Calculated properties

formula  symmetry  theory  remark  result
K2TaBr6  P21/c  r2SCAN+rVV10  -  mean Bader atomic volume of potassium 21.7 Å3; mean Bader atomic volume of tantalum 13.5 Å3; mean Bader atomic volume of bromine 37.2 Å3
Ca2Ga4Pt3Zn  P-4m2  r²SCAN  metallic, and in good metals electrons carry most of the heat  bulk-to-shear modulus ratio 4.20; longitudinal wave speed cL 3.87 km/s; shear-wave speed cs 1.64 km/s; average elastic wave velocity vm 1.86 km/s; Debye characteristic temperature 208 K; κ_min 0.56 W m⁻¹ K⁻¹
C17H10AgF5N4O2  P-1  r2SCAN+SOC  -  bandgap (r2SCAN, SOC included) 1.68 eV
Al3Cs2F12Na  R-3m  HSE  -  calculated lowest direct bandgap 9.48 eV; calculated band gap in the presence of spin-orbit coupling 9.45 eV